Simulation summary

r²SCAN run on HgZr₄(PO₄)₆ (space group No. 148) finished: mercury 5d occupation number per atom = 9.9, band center ε_5d − E_VBM of occupied Hg states = -4.95 eV, zirconium 4d occupation number per atom = 1.7, band center ε_4d − E_VBM of occupied Zr states = -3.92 eV, phosphorus 3p occupation number per atom = 1.0, band center ε_3p − E_VBM of occupied P states = -5.01 eV
r²SCAN run on Ag2InAl (space group Pmm2) finished: silver 4d occupation number per atom = 9.8, occupied Ag 4d band center relative to the Fermi level = -5.61 eV, indium 5s occupation number per atom = 1.2, occupied In 5s band center relative to the Fermi level = -5.93 eV, indium 5p occupation number per atom = 2.3, occupied In 5p band center relative to the Fermi level = -3.97 eV
r²SCAN run on La3Pd2CuIn3 (space group P-62m) finished: lanthanum 5d occupation number per atom = 2.1, occupied La 5d band center relative to the Fermi level = -2.16 eV, lanthanum 4f occupation number per atom = 0.2, occupied La 4f band center relative to the Fermi level = -1.63 eV, palladium 4d occupation number per atom = 9.2, occupied Pd 4d band center relative to the Fermi level = -3.24 eV
r²SCAN run on Y₂Pt₉Al (space group No. 65) finished: yttrium 4d occupation number per atom = 1.9, occupied Y 4d band center relative to the Fermi level = -3.23 eV, platinum 5d occupation number per atom = 9.0, occupied Pt 5d band center relative to the Fermi level = -3.46 eV, aluminum 3p occupation number per atom = 2.2, occupied Al 3p band center relative to the Fermi level = -4.34 eV
r2SCAN+rVV10 run on Mn(C₃H₆O)₂(SCN)₂ (space group No. 2) finished: nitrogen 2p occupation number per atom = 3.8, band center ε_2p − E_VBM of occupied N states = -4.50 eV, hydrogen 1s occupation number per atom = 0.6, band center ε_1s − E_VBM of occupied H states = -5.77 eV, manganese 3d occupation number per atom = 5.2, band center ε_3d − E_VBM of occupied Mn states = -2.12 eV
r²SCAN run on Cu₂CdCl₄ (space group No. 111) finished: copper 3d occupation number per atom = 9.9, band center ε_3d − E_VBM of occupied Cu states = -0.76 eV, cadmium 4d occupation number per atom = 10, band center ε_4d − E_VBM of occupied Cd states = -9.26 eV, chlorine 3p occupation number per atom = 5.6, band center ε_3p − E_VBM of occupied Cl states = -4.61 eV
r2SCAN+U run on Ba₂MgMo₄O₁₀(SeO₃)₄ (space group No. 1) finished: oxygen 2p occupation number per atom = 4.8, band center ε_2p − E_VBM of occupied O states = -3.74 eV
r²SCAN run on Sc3Au2Sn (space group Cmmm) finished: scandium 3d occupation number per atom = 1.9, occupied Sc 3d band center relative to the Fermi level = -2.33 eV, gold 5d occupation number per atom = 9.6, occupied Au 5d band center relative to the Fermi level = -5.18 eV, tin 5s occupation number per atom = 1.5, occupied Sn 5s band center relative to the Fermi level = -8.06 eV